formula, symmetry, system, functional, remark, "relaxed ΔW_sep per Cd atom (bulk-to-surface E_seg, negative if embrittling) [eV]", relative change in relaxed work of separation with respect to the pure crystal [%]
Al, Fm-3m, "cleavage through a sheet of Cd on Al sites in the (111) plane, 3.63 Cd per nm² or 1 per 4 primitive cells of the plane, neutral cell, cut between atomic planes 2.30 Å apart", RPBE on rescaled r²SCAN geometries, the same calculation in r2SCAN missed its lab check, -0.71, -26.4